Computed values

Compound; Space group; System; Functional; E_surf [J/m²]
hexagonal niobium disilicide(0001) surface; -; 4.4 Å film; PET-OMAD-S (machine-learned potential); 2.1
vacancy-ordered double perovskite caesium hexachloroplumbate(IV); Fm-3m, cubic; (111) facet, 18.8 Å film; DFT-PBE; 0.1